Calculated properties

formula	method	remark	result
orthorhombic P2O5 (100) grown on chalcopyrite CuAlTe2 (110)	r²SCAN+rVV10	-	interface separation energy 0.0928 J/m^2; shortest film–substrate distance 2.02 Å; dipole-induced potential shift at the interface -0.963 eV
hexagonal WSe2 (0001) grown on orthorhombic BaPdS2 (110), lattice match 2	r²SCAN+rVV10	-	interface separation energy 0.372 J/m^2; shortest film–substrate distance 3.42 Å; dipole-induced potential shift at the interface 0.485 eV
rhombohedral Bi2GeTe4 (0001) grown on monoclinic PbTi3O7 (001)	r²SCAN+rVV10	-	interface separation energy 0.311 J/m^2; shortest film–substrate distance 3.19 Å; dipole-induced potential shift at the interface -0.199 eV
orthorhombic CaSO4 (001) grown on hexagonal In2Se3 (10-10), lattice match 2	r²SCAN+rVV10	-	interface separation energy 0.628 J/m^2; shortest film–substrate distance 2.24 Å; dipole-induced potential shift at the interface -0.548 eV
Fm-3m MgSe(100) on P63mc GaN(11-20)	r²SCAN+rVV10	-	interface separation energy 2.02 J/m^2; shortest film–substrate distance 2.09 Å; dipole-induced potential shift at the interface -0.579 eV
fluorite CaF2 (111) grown on scheelite CaWO4 (101), lattice match 2	r²SCAN+rVV10	-	interface separation energy 0.667 J/m^2; shortest film–substrate distance 2.26 Å; dipole-induced potential shift at the interface 0.441 eV
interface between Ti (0001) and AlF3 (01−12) (rhombohedral trifluoride type)	r²SCAN+rVV10	this method failed a lab check: a work of adhesion's change between two substrates	work of interfacial separation per unit area 1.39 J/m^2; work of adhesion (limited to the metal's work of cohesion) 1.39 J/m^2; wetting angle θ 115 degrees
cubic ScN (100) grown on triclinic HfZrO4 (001) [baddeleyite (001)], lattice match 2	r²SCAN+rVV10	-	interface separation energy 1.72 J/m^2; shortest film–substrate distance 2.02 Å; dipole-induced potential shift at the interface -1.74 eV
hexagonal MoS2 (0001) grown on cubic InP (111)B	r²SCAN+rVV10	-	interface separation energy 0.240 J/m^2; shortest film–substrate distance 3.28 Å; dipole-induced potential shift at the interface -0.0948 eV
Fm-3m Xe(100) on I-4 ZnIn2Te4(001), fit 2	r²SCAN+rVV10	-	interface separation energy 0.191 J/m^2; shortest film–substrate distance 3.78 Å; dipole-induced potential shift at the interface -0.491 eV
cubic Fe (110) grown on tetragonal GeO2 (110), lattice match 2	r²SCAN+rVV10	this method failed a lab check: work of separation	interface separation energy 2.02 J/m^2
interface between Hf (0001) and BeO (10−10) (wurtzite type)	r²SCAN+rVV10	this method failed a lab check: a work of adhesion's change between two substrates	work of interfacial separation per unit area 1.21 J/m^2; work of adhesion (limited to the metal's work of cohesion) 1.21 J/m^2; wetting angle θ 116 degrees
tetragonal SnO2 (110) grown on cubic BAs (110)	r²SCAN+rVV10	-	interface separation energy 1.27 J/m^2; shortest film–substrate distance 1.39 Å; dipole-induced potential shift at the interface 0.941 eV
cubic SrTiO3 (110) grown on cubic Cu3NbSe4 (110), lattice match 2	r²SCAN+rVV10	-	interface separation energy 0.819 J/m^2; shortest film–substrate distance 1.91 Å; dipole-induced potential shift at the interface -0.332 eV
interface between Au (001) and BaO-ended BaZrO3 (001) (cubic perovskite type)	r²SCAN+rVV10	this method failed a lab check: a work of adhesion's change between two substrates	work of interfacial separation per unit area 0.900 J/m^2; work of adhesion (limited to the metal's work of cohesion) 0.902 J/m^2; wetting angle θ 111 degrees
cubic KZnF3 (100) grown on tetragonal BaHfN2 (001), lattice match 2	r²SCAN+rVV10	-	interface separation energy 1.41 J/m^2; shortest film–substrate distance 1.88 Å; dipole-induced potential shift at the interface 2.18 eV
tetragonal ZrO2 (100) grown on scheelite CaWO4 (001), lattice match 2	r²SCAN+rVV10	-	interface separation energy 0.790 J/m^2; shortest film–substrate distance 2.27 Å; dipole-induced potential shift at the interface -0.205 eV
rutile IrO2 (100) grown on hcp Er (0001)	r²SCAN+rVV10	-	interface separation energy 6.67 J/m^2; shortest film–substrate distance 2.05 Å; contact potential difference (CPD) 2.70 eV
monoclinic Ni3Sn4 (001) grown on cubic CaS (100)	r²SCAN+rVV10	this method failed a lab check: work of separation	interface separation energy 0.726 J/m^2
F-43m BeTe(110) on P213 ZrOS(110)	r²SCAN+rVV10	-	interface separation energy 1.16 J/m^2; shortest film–substrate distance 1.59 Å; dipole-induced potential shift at the interface 1.30 eV
Pm-3m MgAg(110) on P42/mnm ZnF2(110)	r²SCAN+rVV10	this method failed a lab check: work of separation	interface separation energy 1.02 J/m^2
orthorhombic GeS (100) grown on hexagonal MoTe2 (0001)	r²SCAN+rVV10	-	interface separation energy 0.343 J/m^2; shortest film–substrate distance 3.57 Å; dipole-induced potential shift at the interface 0.0775 eV
trigonal SnS2 (0001) grown on trigonal Ge2Sb2Te5 (0001)	r²SCAN+rVV10	-	interface separation energy 0.238 J/m^2; shortest film–substrate distance 3.57 Å; dipole-induced potential shift at the interface 0.581 eV
fcc Au (110) grown on monoclinic BiScO3 (010)	r²SCAN+rVV10	this method failed a lab check: work of separation	interface separation energy 1.04 J/m^2